Calculated properties

crystal	case	functional	remark	smallest-magnitude principal value of the ¹³⁹La hyperfine tensor [MHz]	intermediate-magnitude principal value of the ¹³⁹La hyperfine tensor [MHz]	largest-magnitude principal value of the HFC tensor A(¹³⁹La) [MHz]
hexagonal La2O3	Hf atom occupying a La lattice site next to a Zr atom occupying a La lattice site, charge +1, spin 1/2, about Cs symmetry, nucleus: La with 7 O at 2.39 to 2.65 Å, 4.0 Å from the atom with the most spin, mean of 2 alike	HSE06	this charge is never the stable one; the isotropic part lacks core polarization	18.4	19.3	20.3